Relaxed structures from a DFT study of the aqueous cleavage of the Ge-O bond of Ge(SiH3)3-OH (a cluster model of SiGe) by H3PO4; 3 further explicit waters

They can include metastable forms and fragments. Learned potentials proposed many of the starting structures.

The reactants' complex (1 Ge, 19 H, 8 O, 1 P and 3 Si atoms, singlet), relaxed in B3LYP-D4 in a continuum of water:
32
pbc="F F F"
Si 1.217 2.863 -1.862
Ge 1.589 1.117 -0.256
Si 1.637 1.837 2.032
Si 3.337 -0.427 -0.829
O 0.036 0.08 -0.272
O -3.644 -0.961 0.667
P -2.983 0.037 1.69
O -2.06 1.02 0.879
O -2.056 -0.808 2.651
O -4.011 0.775 2.453
O -0.145 -2.036 1.353
O -2.094 -2.61 -0.587
O -0.79 -1.111 -2.575
H 1.01 2.267 -3.206
H 2.397 3.764 -1.897
H 0.011 3.64 -1.478
H 1.53 0.649 2.916
H 2.919 2.537 2.294
H 0.506 2.758 2.303
H 3.06 -1.015 -2.165
H 3.384 -1.513 0.182
H 4.644 0.278 -0.86
H -0.198 -0.289 -1.16
H -3.026 -1.596 0.154
H -1.246 0.63 0.401
H -1.299 -1.317 2.212
H 0.101 -1.276 0.761
H 0.665 -2.321 1.801
H -1.684 -2.143 -1.349
H -1.363 -2.698 0.06
H -1.317 -0.576 -3.189
H -0.124 -1.553 -3.126

The products' complex (1 Ge, 19 H, 8 O, 1 P and 3 Si atoms, singlet), relaxed in B3LYP-D4 in a continuum of water:
32
pbc="F F F"
Si 1.544 -1.231 2.521
Ge -0.065 0.234 1.506
Si -2.332 -0.23 2.153
Si 0.512 2.558 1.424
O 1.997 -3.088 -1.094
O -0.33 -0.58 -2.733
P -0.817 -0.967 -1.288
O -0.513 -2.496 -1.155
O -2.254 -0.685 -1.02
O 0.145 -0.183 -0.33
O -2.72 2.018 -1.33
O -0.725 1.941 -3.187
O 2.835 -0.485 -1.136
H 1.232 -2.629 2.134
H 2.91 -0.879 2.059
H 1.462 -1.087 3.996
H -2.683 -1.645 1.888
H -3.289 0.691 1.5
H -2.362 0.006 3.621
H 0.569 3.111 2.8
H -0.52 3.277 0.636
H 1.835 2.704 0.767
H 2.232 -3.496 -0.246
H -0.437 0.411 -2.952
H 0.477 -2.757 -1.127
H 2.425 -2.194 -1.082
H -2.453 2.464 -0.513
H -2.634 1.054 -1.133
H -1.435 2.107 -2.512
H 0.028 2.485 -2.909
H 1.944 -0.193 -0.853
H 3.423 -0.236 -0.406

An intermediate (1 Ge, 19 H, 8 O, 1 P and 3 Si atoms, singlet), relaxed in B3LYP-D4 in a continuum of water:
32
pbc="F F F"
Si 0.208 -1.479 1.584
Ge 0.877 0.596 0.602
Si 0.503 1.136 -1.705
Si 2.6 1.817 1.727
O 2.689 -0.916 -0.207
O -2.759 1.517 2.406
P -2.009 1.932 1.06
O -2.308 3.484 0.847
O -2.504 1.218 -0.144
O -0.535 1.76 1.42
O 1.757 -2.343 -2.278
O -0.931 -2.733 -2.309
O -2.688 -1.434 -0.673
H 1.155 -1.803 2.682
H -1.157 -1.349 2.151
H 0.232 -2.573 0.586
H 1.811 1.142 -2.406
H -0.087 2.496 -1.777
H -0.398 0.165 -2.365
H 3.946 1.379 1.283
H 2.472 1.601 3.191
H 2.434 3.265 1.438
H 3.47 -0.438 -0.527
H -3.729 1.584 2.366
H -2 4.067 1.562
H -2.874 -1.881 0.166
H 1.945 -1.896 -3.117
H 2.373 -1.454 -0.985
H -1.147 -3.67 -2.192
H 0.771 -2.459 -2.263
H -2.589 -0.478 -0.441
H -1.529 -2.251 -1.683

A reactant or product on its own (1 Ge, 11 H, 4 O, 1 P and 3 Si atoms, singlet), relaxed in B3LYP-D4 in a continuum of water:
20
pbc="F F F"
O -0.906 2.597 -0.983
P -0.068 1.582 -1.652
O 1.498 1.832 -1.496
O -0.388 1.58 -3.207
O -0.22 0.116 -1.186
Ge -0.15 -0.62 0.567
Si 2.126 -0.279 1.261
Si -0.73 -2.883 0.033
Si -1.814 0.594 1.806
H 1.776 2.756 -1.615
H 0.128 0.951 -3.743
H 2.353 -1.101 2.477
H 2.361 1.15 1.577
H 3.039 -0.722 0.179
H -0.739 -3.68 1.285
H 0.272 -3.435 -0.911
H -2.077 -2.907 -0.591
H -3.035 0.73 0.976
H -2.122 -0.194 3.026
H -1.305 1.931 2.196
